DFT results

With r²SCAN, we obtain for Ca4RhPd2 (space group R-3m) a unscreened plasma energy of free electrons of 2.73 eV, a least unscreened plasma energy over polarisations of 2.62 eV, a lowest plasmon of 9.77 eV, a plasmonic quality −ε1/ε2 at 633 nm of 0.71, a sunlight absorbed by an opaque piece of 37 % and a daylight through a 10 nm film of 38 %. With r²SCAN, we obtain for Mg2Pt3Cu2 (space group Cmmm) a unscreened plasma energy of free electrons of 5.70 eV, a least unscreened plasma energy over polarisations of 5.09 eV, a plasmonic quality −ε1/ε2 at 633 nm of 0.22, a sunlight absorbed by an opaque piece of 35 %, a daylight through a 10 nm film of 25 % and a width of hyperbolic range of 0.00 eV.